formula  symmetry  system  method  result  measured
Zr5Bi3Se  P63/mcm  no spin  r²SCAN  cell volume per atom 22.7 Å³ per atom  -
RbK2Fe2S4  Cmcm  -  r²SCAN  site magnetic moment (max.) 3.40 μ_B; spontaneous magnetization 0.00 T; energy by which FM order is favored over the best competing order -153 meV per magnetic atom  -
Li3SbO3  R-3  -  r²SCAN  magnetic moment 0.00 μ_B/atom  -
Sc2Cl3  C2/m  -  r²SCAN  magnetic moment 0.00 μ_B/atom  -
Ba2LaNbO6  P21/c  -  HSE  calculated smallest direct gap 4.72 eV; density 6.23 g/cc; energy relative to competing phases 3 meV per atom  -
SiO2  P61  -  GGA-PBE  formation enthalpy -2.78 eV per atom  SiO2 (alpha, P3121): formation enthalpy -910.94 kJ/mol, or -3.1471 eV/atom (298 K)
Co2PtS3  P-4m2  -  r2SCAN+rVV10 fit to orders, Monte Carlo  Néel temperature from energy mapping 290 K  -
K2Mn5O10  C2/m  -  r2SCAN+U  formation enthalpy -1.98 eV per atom  -
Ag2Hg3S4  P-1  -  r2SCAN+rVV10  magnetic moment 0.00 μ_B/atom  -
LiNiF4  P21/c  -  r²SCAN  calculated smallest direct gap 1.04 eV  -
Rb2Sr2NF3  R-3m  -  HSE  calculated smallest direct gap 2.13 eV  -
CdTe  Fddd  -  GGA-PBE  density 4.20 g/cc; energy relative to competing phases 142 meV per atom; E_coh 1.90 eV per atom  CdTe (F-43m): density 5.85 g/cm³ (300 K), cohesive energy 2.08 eV per atom (four-coordinate structure)
La2Sc3Ta4N11  C2/m  no spin  GGA-PBE  B_0 213 GPa  -
CsRb2BiF6  R3  -  r²SCAN  formation enthalpy -2.82 eV per atom  -
C15 GdFe2  Fd-3m  -  r²SCAN  density 8.88 g/cc; energy relative to competing phases 2 meV per atom; E_coh 4.45 eV per atom; N(E_F) 0.85 per eV per atom  -
CdSnSeBr2  Pnma  -  r2SCAN+rVV10  cell volume per atom 29.2 Å³ per atom  -